We ran DFT-r2SCAN on B on Si's site next to Mg on Si's site in 4H-SiC [P63mc] (on the quasi-cubic site of Si and the quasi-cubic site of Si, net spin 2 μB at charge +1 and 3 μB at charge 0) (remark: the spin is unsure; a lower electronic state was found; one charge would lose its carrier to a band; such energies were too low in their lab check) and found that its vertical photoluminescence energy for electron capture at charge +1 is 2.20 eV and its vertical photoionisation energy for hole release from charge state +1 is 0.40 eV.